Calculated properties

1. strontium copper silicide (SrCu$_2$Si) in R-3m, (10-14) surface plane: r2SCAN surface formation energy 1.0 J/m2
2. BaThFe6Ir2Sb24 in R-3, (10-11) surface, no spin: r2SCAN (remark: may be polar) surface formation energy 0.9 J/m2
3. Ru$_3$CoSb$_9$Te$_3$ in R3, (02-21) surface plane, spin-paired calculation: r2SCAN (remark: may be polar) surface formation energy 0.8 J/m2
4. Fe2Pd in Fd-3m, (100) surface: r2SCAN surface formation energy 2.0 J/m2
5. HgCs$_2$SiTe$_4$ in C2/c, (111) surface plane: r2SCAN+rVV10 surface formation energy 0.2 J/m2
6. TlPO$_3$ in P2$_1$2$_1$2$_1$, (011) surface plane: r2SCAN (remark: perhaps lowered by a distortion) surface formation energy 0.2 J/m2
7. N$_4$H$_{16}$NbW$_4$O$_{15}$ in P-4, (110) surface plane: r2SCAN surface formation energy 0.5 J/m2
8. beryllium oxide (BeO) in P6$_3$mc, (11-20) surface plane: r2SCAN surface formation energy 1.6 J/m2
9. yttrium indium carbide (Y$_3$InC$_2$) in Cmcm, (041) surface plane: r2SCAN surface formation energy 1.2 J/m2
10. SbS$_2$ in C2/m, (11-2) surface plane: r2SCAN+rVV10 surface formation energy 0.4 J/m2
11. BiTe in Fm-3m, (311) surface: r2SCAN+rVV10 surface formation energy 0.2 J/m2
12. TlBiTi2O6 in R3m, (11-20) surface: r2SCAN surface formation energy 0.4 J/m2
13. MgSr$_2$TeO$_6$ in R-3, (10-14) surface plane: r2SCAN surface formation energy 1.4 J/m2
14. U$_2$Mo intermetallic in P6/mmm, (0001) surface plane: r2SCAN+rVV10 surface formation energy 2.6 J/m2
15. Pb$_4$Bi$_3$ intermetallic in R-3, (3-1-21) surface plane: r2SCAN+rVV10 surface formation energy 0.5 J/m2
16. hafnium oxide (HfO$_2$) in Pmn2$_1$, (010) surface plane: r2SCAN surface formation energy 1.0 J/m2